We ran vdW-DF-C09 on K2NaLiSSe (Pmm2) (-1% biaxial strain in the (100) plane) and found that its computed lowest direct band-gap energy E_dir is 2.631 eV.
We ran PET-OMAD-S (machine-learned potential) on ScLiZnAl (F-43m) and found that its G_VRH is 42.90 GPa, its modulus of elasticity (Hill average) is 106.4 GPa, its elastic stiffness constant C11 is 103.6 GPa, its elastic stiffness constant C12 is 50.46 GPa, its elastic stiffness constant C44 is 59.15 GPa and its ν (Hill average) is 0.240.
When TaTiNb4Si4 (P4/m) (-0.5% biaxial strain in the (001) plane) is calculated with GGA-PBEsol, the mean atomic volume is 15.3 Å3/atom.
When ordered Cd0.8Hg0.2Te (I-4) is calculated with PET-OMAD-S (machine-learned potential), the lowest optical phonon frequency at Γ (imaginary shown as negative) is 30.01 cm⁻¹, the lattice thermal conductivity at 300 K, averaged over x, y and z is 1.971 W/m-K, the lattice thermal conductivity perpendicular to the c axis at 300 K is 2.012 W/m-K, the c-axis phonon thermal conductivity κph at T = 300 K is 1.891 W/m-K and the average lattice thermal conductivity of the isotopically pure crystal at 300 K is 1.981 W/m-K.
We ran SevenNet-l3i5 (machine-learned potential) on PtAu5 (Cmmm) ((100) biaxial strain, ε = -1.2%) and found that its lowest optical phonon frequency at Γ (imaginary shown as negative) is 50.38 cm⁻¹.
We ran r²SCAN on Ge5Si (I-4m2) (remark: without LO-TO splitting) and found that its top zone-centre optical mode is 400 cm⁻¹.
We ran HSE on RuC4O4 (Ibam) and found that its computed lowest direct band-gap energy E_dir is 3.134 eV.
When Sn3CGe2 (I-4m2) is calculated with GGA-PBEsol (remark: without LO-TO splitting), the top zone-centre optical mode is 438 cm⁻¹.
When W4SiC2P (P-6m2) (cell parameters taken from Nb4SiC2P) is calculated with BEEF-vdW, the density of states within about 0.2 eV of the Fermi energy is 0.563 states/eV per atom.
When KPS2 (P-3m1) is calculated with r²SCAN, the strong optical absorption onset E_onset at 10 μm⁻¹ is 1.736 eV, the spectral reflectance at 589 nm is 42.57 %, the n(589 nm) is 4.615, the imaginary refractive index (589 nm) is 0.784, the n(193 nm) is 0.590 and the imaginary refractive index (193 nm) is 1.823.
We ran WC on Sc2NiAs (Amm2) and found that its density of states within about 0.2 eV of the Fermi energy is 0.647 states/eV per atom and its average electron speed at the Fermi level is 2.649 10⁵ m/s.
When Sr2PdSn3 (Cm) is calculated with GGA-PBEsol, the computed E_gap is 0.00 eV.
When Hf2Ru (P-3m1) is calculated with MS1, the mean atomic volume is 17.9 Å3/atom.
When LaCu4In (F-43m) (-1% biaxial strain in the (001) plane) is calculated with HSE, the mean atomic volume is 16.9 Å3/atom.
When HfZrRu2Bi2 (P-4m2) (on the lattice of HfZrRu2Sb2) is calculated with SCAN+rVV10, the density of states within about 0.2 eV of the Fermi energy is 1.115 states/eV per atom.
We ran r²SCAN on ordered Sr0.5Ca0.5O (I4_1/amd) (uniaxial ε_[110] = +3%, ε⊥ = 0) (remark: without LO-TO splitting) and found that its top zone-centre optical mode is 358 cm⁻¹.
We ran PBEsol+DMFT on Ta2MoCO2 (Pm) and found that its computed E_gap is 0.00 eV.
When SrAl4O7 (C2/c) (+2% uniaxial strain parallel to [010]) is calculated with GGA-PBEsol, the static dielectric constant is 8.8.
We ran GFN1-xTB (tight binding) on Nb6Mo (C2/m) and found that its lowest optical phonon frequency at Γ (imaginary shown as negative) is 94.02 cm⁻¹.
When TiZr5C3 (R3) is calculated with SevenNet-0 (machine-learned potential) (remark: without LO-TO splitting), the top zone-centre optical mode is 585 cm⁻¹.
When Rb2LiYI6 (Fm-3m) (cell parameters taken from Cs2LiYI6) is calculated with DSH, the computed lowest direct band-gap energy E_dir is 5.404 eV.
When NbIr3Si4 (R3) is calculated with MACE-MPA-0 (machine-learned potential), the bulk modulus is 212 GPa.
We ran LC-ωPBE on Li5NCl2 (R-3m) and found that its computed E_gap is 8.34 eV.
When Nb5Cr (Cmmm) is calculated with r²SCAN, the mean atomic volume is 17.0 Å3/atom.